InI (space group Cmcm), (010) surface, 12.5 Å film by PBE0@PBE -> theoretical E_g^dir 2.606 eV